Computed values

single C atom on free-standing 1H-WSe2 (monolayer), two Se vacancies, one per face, at the shortest possible distance
functional: RPBE-D3(0) on r2SCAN+rVV10 geometries
remark: barely checked against measurements
E_ads at the preferred site (vs. isolated atom, > 0 if bound): 7.87 eV

the reaction RhH(CO)4* → Rh(CO)4* + H* on Rh(111)
functional: harmonic transition-state theory on RPBE//rev-vdW-DF2
remark: a bond is so stretched that an adsorbate may be little more than its pieces; it probably has a faster way to split
log₁₀ of the forward rate constant k_f (s⁻¹) at 200 °C: 12.7
log₁₀ of the forward rate constant k_f (s⁻¹) at 300 °C: 12.8
log₁₀ of the forward rate constant k_f (s⁻¹) at 400 °C: 12.8

cadmium telluride, silicon on the cadmium site
functional: DD-RSH-CAM
remark: a charge may not be stable
FWHM at 300 K of the luminescence from hole capture by a centre of charge +1: 0.37 eV

gallium antimonide, oxygen on the antimony site, global-minimum configuration found for each charge state
functional: r²SCAN
remark: not checked against measurements
min eig(P_ij), elastic dipole tensor, q = +1, E_F − E_VBM = 0 (positive for expansion): -11.3 eV
elastic dipole tensor, middle principal component, q = +1, E_F at VBM, positive if the defect expands the lattice: -11.3 eV
P_max(q = +1, E_F = E_VBM), largest eigenvalue of the elastic dipole tensor (positive = expansion): 0.7 eV

reaction Ru(cod)(CO)3* → Ru(CO)3* + cod* on Ru(0001) precovered with 10.1 H per nm², 1.59 nm² cell, cod: 1,5-cyclooctadiene
functional: harmonic transition-state theory on rev-vdW-DF2
remark: this method missed its lab check on clean surfaces' barriers; the search may have missed a lower arrangement of the layer; only an estimate, as no saddle converged; may be too fast, as any rise to the separated fragments isn't counted
log10(reaction probability per collision from the gas) at 300 °C, site blocking by the layer ignored: 0.0

silicon, aluminum-gold pair (Al_Si–Au_Si), charge 0, spin 1, about C3v symmetry, nucleus: Si with 4 Si at 2.35 to 2.36 Å, 7.73 Å from the atom with the most spin, mean of 6 alike
functional: DD-PBE0 on HSE06 geometries
remark: the ground state is unsure
atomic spin population (Voronoi partitioning): 0.013 electrons

ZnF2(110), ligand transfer F* + SiHCl(CH3)2 → H* + SiFCl(CH3)2, which hands H to a top Zn atom (originally bonded to 5 F), 1.65 nm² cell
functional: transition-state theory on ωB97M-V//r2SCAN+rVV10
remark: r2SCAN+rVV10 missed its lab check on barriers; a lower path may exist; the barrier may be largely the molecule's release from another site
log10 of the pseudo-first-order rate constant in s⁻¹ per free site, from the gas at 1 Torr and 150 °C: -3.5
log10 of the pseudo-first-order rate constant in s⁻¹ per free site, from the gas at 1 Torr and 250 °C: -2.9
log10 of the pseudo-first-order rate constant in s⁻¹ per free site, from the gas at 1 Torr and 350 °C: -2.4
log10 of the first-order rate constant in s⁻¹ for reaction of the adsorbed reactant at 150 °C: -3.1
log10 of the first-order rate constant in s⁻¹ for reaction of the adsorbed reactant at 250 °C: -0.2
log10 of the first-order rate constant in s⁻¹ for reaction of the adsorbed reactant at 350 °C: 1.7

hydroxylated (001) face of monoclinic-phase ZrO2 with bridge-bonded OH at an areal density of 7.5 nm⁻², band of the bend of OH bonded to two Zr (the highest in wavenumber of 3 such; 2 modes per cell) at the reacting site before the step O-H* + HfCl4 → O-HfCl3* + HCl, simulation cell of 1.1 nm²
functional: rev-vdW-DF2
remark: not checked against measurements
infrared intensity I_⊥ (per cell, field perpendicular to the surface plane): 3.9 km/mol

slab model of the orthorhombic Pca21 HfO2 (011) surface (free-standing, 8 cation layers), c as polar axis, peroxo groups on both surfaces from 1 additional O per 37 Å² on each
functional: one-shot HSE06 on r2SCAN+rVV10 orbitals and geometries
remark: not checked against measurements; the bare film is only metastable; it may have no barrier to the lower form; only metastable
ionisation energy change ΔIE from the bare film (bulk band-edge reference, two-face average): 0.22 eV

clean Ge(111)-2×2 adatom surface, reaction Si3H8(g) → Si3H7* + H* (dissociative adsorption; Si3H7 goes to the Ge rest atom and H to the Ge adatom) at an adatom and the nearest rest atom (bare Ge and bare Ge), surface supercell of 1.66 nm²
functional: r2SCAN+rVV10
ZPE contribution to the surface reaction barrier E_a, referenced to the adsorbed reactant: -0.05 eV
zero-point correction to E_TS, with the separated reactants as the zero of energy: -0.05 eV
zero-point vibrational contribution to ΔE_ads in the pre-reaction state: 0.00 eV
ΔE_ZPE of the product state, referenced to the separated reactants: 0.00 eV

a-InGaZnO (In:Ga:Zn = 5:1:6), Zn atom (bonded to 4 O; 3.05 Å from the defect) at interstitial H (charge -1; as a hydroxyl; nearest metals Zn at 2.3 Å, Zn at 2.6 Å, In at 2.7 Å, In at 2.9 Å and In at 2.9 Å)
functional: r²SCAN
remark: not checked against measurements; a learned potential made the glass; it may ionize in a larger cell; metals trap two of the electrons, and in HSE06 such forms are almost never as stable as charge +1; includes a lasting rearrangement of the glass; without the cell's charged background, about 0.2 eV higher per unit of positive charge; with the core hole its sign may differ
Zn 1s binding energy shift in the initial-state approximation, relative to the Zn mean in the pristine film: 0.08 eV
initial-state Zn 1s core-level binding energy shift relative to the same atom in the defect-free structure: 0.23 eV

Al(C2H5)2* dissociating to Al(C2H5)* + C2H5* on Al/Cu-terminated η2 CuAl(001) in the b < c < a axis convention
functional: r2SCAN+rVV10//rev-vdW-DF2
remark: the same calculation in rev-vdW-DF2 missed its lab check
activation barrier relative to the adsorbed reactant: 0.45 eV

cubic silicon carbide in F-43m, Al_Si at the C core of the 90° Shockley partial dislocation, Burgers vector 1/6⟨112⟩, line along ⟨110⟩, glide plane (111), core structure: glide set, with the double-period reconstruction, one defect per 12.3 Å of line
functional: r²SCAN
remark: this method missed its lab check in Si
segregation energy to the dislocation with E_F at VBM + 0.52 eV, sign chosen so that positive means attraction: 0.51 eV
segregation energy to the dislocation with E_F at VBM + 1.72 eV, sign chosen so that positive means attraction: 0.51 eV

cubic boron nitride in F-43m, carbon on the boron site, total spin moment of 0 μB in the +1 charge state and 1 μB in the 0 charge state
functional: HISS
remark: one charge is never the lowest (negative U); such values missed their lab check
Franck–Condon energy E_FC in final charge state +1, from the ground-state geometry of initial charge state 0: 2.32 eV
Huang–Rhys factor on the q = +1 potential energy surface, starting from the q = 0 structure: 20
effective vibrational energy ħΩ of the charge +1 state along the +1/0 configuration coordinate: 111 meV
effective vibrational energy ħΩ of the charge 0 state along the +1/0 configuration coordinate: 83 meV
FWHM at 0 K of the luminescence from hole capture by a centre of charge 0: 0.82 eV

a-InGaZnO (In:Ga:Zn = 5:1:3), Zn atom (bonded to 4 O; 3.63 Å from the defect) at interstitial H (charge -1; as H on metal; nearest metals In at 1.8 Å, In at 2.0 Å, Zn at 2.5 Å, Zn at 2.7 Å and In at 2.9 Å)
functional: HSE06 on r2SCAN geometries
remark: such values missed their lab check; a learned potential made the glass; usually not the lowest form at this charge
⁶⁷Zn quadrupole coupling C_Q (eQV_zz/h): 21.7 MHz

CH2CH(ads) → CH2C(ads) + H(ads) on Al-terminated NiAl(100)
functional: r2SCAN+rVV10//rev-vdW-DF2
remark: not checked against measurements
ΔE_r (each adsorbed species calculated separately): 0.21 eV